Computed values

According to r²SCAN, Ti at the Σ5 (310)[001] symmetric tilt grain boundary in fcc Rh (substituting for Rh, 4.38 solute atoms per nm²) has a shortest Ti-Rh contact of 2.59 angstrom, a net atomic charge of the Ti solute from Bader analysis of 1.56 e and a change in grain boundary normal expansion with respect to the clean boundary of 0.02 angstrom.